Simulation summary

[PBE0-D3(BJ)//ωB97X-D3(BJ)] formation of SiH2ISiCl2I from SiH2I2 and SiCl2 via gas-phase insertion: enthalpy of reaction at 298 K = -160.9 kJ/mol
[PBE0-D3(BJ)] gas-phase reaction WOBr4 + NH3 → WOBr3(NH2) + HBr (remark: not checked against measurements): reaction enthalpy at 298 K = 27.0 kJ/mol, reaction entropy at 298 K and 1 bar = 15 J/(mol K)
[PBE0-D3(BJ)//ωB97X-D3(BJ)] the gas-phase reaction CH3CH2SH + cyclo[OSiH2OSiH2] → CH3CH2SSiH2OSiH2OH, second reactant: a molecular model of a siloxane ring of two Si; surface modeled: silica (remark: not checked against measurements): enthalpy of reaction at 298 K = -92.9 kJ/mol
[r2SCAN-D4//ωB97X-D3(BJ)] homogeneous gas reaction in which Zn(CH3)2 and Si2H6 swap ligands to yield ZnH(CH3) and CH3SiH2SiH3 (remark: not checked against measurements): enthalpy of reaction at 298 K = -11.8 kJ/mol
[ωB97M-V//PBE0-D3(BJ)] gas-phase reaction CH3NCO → CH3N + CO (remark: not checked against measurements): reaction enthalpy at 298 K = 307.5 kJ/mol
[PBE0-D3(BJ)] gas-phase reaction Ba(NEt2)2 → BaH(NEt2) + EtN=CHMe (remark: not checked against measurements): reaction enthalpy at 298 K = 164.1 kJ/mol, reaction entropy at 298 K and 1 bar = 188 J/(mol K)
[CCSD(T)//ωB97X-D3(BJ)] the gas-phase ligand exchange HfF4 + AlI3 → HfF3I + AlFI2 (remark: not checked against measurements): enthalpy of reaction at 298 K = 2.5 kJ/mol
[CCSD(T)//PBE0-D3(BJ)] the gas-phase reaction Y(OEt)3 + H2O → Y(OH)(OEt)2 + EtOH (remark: not checked against measurements): reaction enthalpy at 298 K = 8.3 kJ/mol